Computed values

DFT (r2SCAN) predicts that Li on W's site in amorphous W36Si14N50 (mean over sites) (remark: not checked against measurements; a learned potential made the glass; the glass settled further at some sites; sites were chosen for an easy hop of the host's atom) has a jump barrier into an adjacent tungsten vacancy of 0.36 eV.
DFT (r2SCAN) predicts that substitutional Bi on the W site in amorphous W$_{36}$Si$_{14}$N$_{50}$ (averaged over sites) (remark: not checked against measurements; a learned potential made the glass; some hops don't start from their lowest state; sites were chosen for an easy hop of the host's atom) has a jump barrier into an adjacent tungsten vacancy of 0.92 eV.
DFT (r2SCAN) gives substitutional Ga on the W site in amorphous W$_{4}$N (averaged over sites) (remark: not checked against measurements; a learned potential made the glass; some hops end in hardly any well; sites were chosen for an easy hop of the host's atom) a jump barrier into an adjacent tungsten vacancy of 0.40 eV and a vacancy-assisted diffusion activation energy measured from the W self-diffusion value (difference of migration barriers, less the binding to the vacancy) of -0.74 eV.
DFT (r2SCAN) gives Bi on W's site in amorphous W4N (mean over sites) (remark: not checked against measurements; a learned potential made the glass; only 1 site gave a value; sites were chosen for an easy hop of the host's atom) a jump barrier into an adjacent tungsten vacancy of 0.37 eV and a vacancy-assisted diffusion activation energy measured from the W self-diffusion value (difference of migration barriers, less the binding to the vacancy) of -2.38 eV.